{"formula": "ZrWTe4", "sg": "C2/m", "case": "spin-paired calculation", "xc": "r²SCAN+rVV10", "density [g/cm³]": 7.58, "cohesive energy [eV/atom]": 4.58, "states at Fermi level [per eV per atom]": 0.272}
{"formula": "ScMo2Co3Ge3", "sg": "Imm2", "xc": "r²SCAN+rVV10", "bulk modulus [GPa]": 185}
{"formula": "Ga2TaTe5", "sg": "Amm2", "xc": "r²SCAN+rVV10", "largest atomic moment [μB]": 0.48, "magnetisation [T]": 0.00, "size of the spin polarisation at Fermi level [%]": 0.00, "lead of parallel spins over the best other order [meV per magnetic atom]": -14}
{"formula": "Cr2WO5", "sg": "C2/c", "xc": "r²SCAN+U", "largest atomic moment [μB]": 2.36, "magnetisation [T]": 0.00, "lead of parallel spins over the best other order [meV per magnetic atom]": -37}
{"formula": "Cu5RuO4", "sg": "P2/m", "xc": "r2SCAN", "largest atomic moment [μB]": 0.53, "magnetisation [T]": 0.00, "size of the spin polarisation at Fermi level [%]": 28}
{"formula": "MnRhSi", "sg": "Pnma", "xc": "r2SCAN", "largest atomic moment [μB]": 3.76, "magnetisation [T]": 1.07, "size of the spin polarisation at Fermi level [%]": 7, "lead of parallel spins over the best other order [meV per magnetic atom]": 4}
{"formula": "FeScAlCrTe6", "sg": "Cm", "xc": "r²SCAN+rVV10", "volume [Å³ per atom]": 29}
{"formula": "CuFeO(AsO4)", "sg": "Pnnm", "xc": "r2SCAN", "bulk modulus [GPa]": 80}
{"formula": "AlSbSiO6", "sg": "Pnc2", "xc": "r²SCAN+rVV10", "magnetic moment [μB per atom]": 0.0}
{"formula": "Ca4Mg3H14", "sg": "P-62m", "xc": "r2SCAN", "energy to give off H2 [eV per molecule]": 0.79, "mass that the first step gives off as H2 [%]": 2.45}
{"formula": "K5Ag4TbCu4F32", "sg": "P4", "xc": "HSE06", "formation energy [eV per atom]": -1.9}
{"formula": "BaMnNbO5", "sg": "P-1", "xc": "r²SCAN+U", "volume [Å³ per atom]": 13}